Computed values

Crystal & System & Functional & Remark & Result \\
\hline
amorphous InGaZnO$_4$ with 6.9 OH per 100 Å² of surface & tetrakis(dimethylamido)hafnium adsorbed on a full inhibitor layer of (dimethylamino)trimethylsilane (bound by SiMe3(NMe2) + H* → SiC3H9* + C2H7N; 3.4 per nm²), simulation cell cross-section 1.16 nm² & r2SCAN+rVV10 & one patch of a glass that a learned potential made; the slab has a lower form & shortest hafnium–hydrogen distance, from the molecule to an inhibitor 3.21 Å; height of the precursor Hf atom above the topmost heavy atom of the undisturbed layer 3.7 Å; net charge of the adsorbed molecule by Bader charge analysis 0.01 e \\
Co(0001) (clean surface) & HfCl4 adsorbed on a full inhibitor layer of butanal (bound by butanal → C4H7O* + ½ H2; 6.1 per nm²), less one molecule per cell,, simulation cell cross-section 1.47 nm² & r2SCAN+rVV10 & the reference layer relaxed to a lower form & shortest hafnium–hydrogen distance, from the molecule to an inhibitor 3.21 Å; height of the precursor Hf atom above the topmost heavy atom of the undisturbed layer 3.0 Å; net charge of the adsorbed molecule by Bader charge analysis 0.00 e \\
bare W(110) & (cyclopentadienyl)trimethoxohafnium adsorbed on a full inhibitor layer of butanethiol (bound by BuSH → C4H9* + S* + ½ H2; 2.7 per nm²), 1.48 nm² cell & r2SCAN+rVV10 & - & shortest hafnium–hydrogen distance, from the molecule to an inhibitor 3.15 Å; height of the precursor Hf atom above the topmost heavy atom of the undisturbed layer 1.5 Å; net charge of the adsorbed molecule by Bader charge analysis -0.02 e \\
Ru(0001) (clean surface) & tetrakis(dimethylamido)hafnium adsorbed on a full inhibitor layer of trimethylamine (bound by NMe3 → C3H8N* + ½ H2; 3.2 per nm²), simulation cell cross-section 1.57 nm² & r2SCAN+rVV10 & - & shortest hafnium–hydrogen distance, from the molecule to an inhibitor 3.41 Å; height of the precursor Hf atom above the topmost heavy atom of the undisturbed layer 3.6 Å; net charge of the adsorbed molecule by Bader charge analysis -0.02 e \\
hydroxylated monoclinic ZrO$_2$(-111) facet bearing 4.5 bridging OH groups per square nanometer & tetrakis(dimethylamido)hafnium adsorbed on a full inhibitor layer of acetylacetone (enol) (bound by Hacac + OH* → C5H7O2* + H2O; 3.0 per nm²), simulation cell cross-section 1.33 nm² & r2SCAN+rVV10 & - & shortest hafnium–hydrogen distance, from the molecule to an inhibitor 2.98 Å; height of the precursor Hf atom above the topmost heavy atom of the undisturbed layer 3.2 Å; net charge of the adsorbed molecule by Bader charge analysis 0.01 e \\
amorphous Si3N4 with 4.3 NH2 and 4.3 NH per nm² & HfCl4 adsorbed on a full inhibitor layer of benzoic acid (bound by PhCOOH + NH2* → C7H5O2* + NH3; 4.3 per nm²), 1.16 nm² cell & r2SCAN+rVV10 & one patch of a glass that a learned potential made; the slab has a lower form & shortest hafnium–hydrogen distance, from the molecule to an inhibitor 2.99 Å; height of the precursor Hf atom above the topmost heavy atom of the undisturbed layer 1.7 Å; net charge of the adsorbed molecule by Bader charge analysis -0.01 e \\
TiN (100), bare & tetrakis(dimethylamido)hafnium adsorbed on a full inhibitor layer of butanal (bound by butanal → C4H7O* + ½ H2; 5.6 per nm²), less one molecule per cell,, simulation cell cross-section 1.78 nm² & r2SCAN+rVV10 & - & shortest hafnium–hydrogen distance, from the molecule to an inhibitor 3.09 Å; height of the precursor Hf atom above the topmost heavy atom of the undisturbed layer 1.8 Å; net charge of the adsorbed molecule by Bader charge analysis 0.02 e \\
amorphous HfO$_2$ with 6.7 OH per 100 Å² of surface & tetrakis(dimethylamido)hafnium adsorbed on a full inhibitor layer of pivalic acid (bound by tBuCOOH + OH* → C5H9O2* + H2O; 3.3 per nm²), less one molecule per cell,, simulation cell cross-section 1.19 nm² & r2SCAN+rVV10 & one patch of a glass that a learned potential made & shortest hafnium–hydrogen distance, from the molecule to an inhibitor 3.29 Å; height of the precursor Hf atom above the topmost heavy atom of the undisturbed layer -0.7 Å; net charge of the adsorbed molecule by Bader charge analysis 0.02 e \\
Si(100)-(2×1), with one H on each dimer atom & HfCl4 adsorbed on a full inhibitor layer of butylphosphonic acid (bound by BuPO3H2 + H* → PC4H10O3* + H2; 5.1 per nm²), 1.18 nm² cell & r2SCAN+rVV10 & - & shortest hafnium–hydrogen distance, from the molecule to an inhibitor 3.24 Å; height of the precursor Hf atom above the topmost heavy atom of the undisturbed layer 2.2 Å \\
Cu(111) (clean surface) & tetrakis(dimethylamido)hafnium adsorbed on a full inhibitor layer of benzotriazole (bound by benzotriazole → C6H4N3* + ½ H2; 4.7 per nm²), simulation cell cross-section 1.48 nm² & r2SCAN+rVV10 & - & shortest hafnium–hydrogen distance, from the molecule to an inhibitor 3.10 Å; height of the precursor Hf atom above the topmost heavy atom of the undisturbed layer 3.7 Å; net charge of the adsorbed molecule by Bader charge analysis 0.01 e \\
amorphous Ta$_2$O$_5$ with 4.7 OH per 100 Å² of surface & tetrakis(dimethylamido)hafnium adsorbed on a full inhibitor layer of butylphosphonic acid (bound by BuPO3H2 + OH* → PC4H10O3* + H2O; 4.7 per nm²), simulation cell cross-section 1.27 nm² & r2SCAN+rVV10 & one patch of a glass that a learned potential made; the slab has a lower form & shortest hafnium–hydrogen distance, from the molecule to an inhibitor 3.17 Å; height of the precursor Hf atom above the topmost heavy atom of the undisturbed layer 2.0 Å; net charge of the adsorbed molecule by Bader charge analysis 0.03 e \\